Computed values

Compound, Space group, Case, Functional, Peak thermoelectric power factor (PF) for electrons at room temperature with a constant relaxation time of 10 fs [μW/(cm K²)], Maximum n-type power factor along the best axis at room temperature (τ = 10 fs) [μW/(cm K²)], Transport effective mass of holes for p = 10²⁰ cm⁻³ at room temperature [m_e], "(S²σ)_max for hole doping (CRTA, τ = 10 fs, T = 300 K) [μW/(cm K²)]", Doping-optimized p-type power factor along the most favorable axis at room temperature for a 10 fs scattering time [μW/(cm K²)]
tetragonal In₂GeSe, I4̄2d, "temperature: 300, doping: 20", r2SCAN with spin-orbit coupling, 0.5, 0.5, 0.75, 16.4, 17.0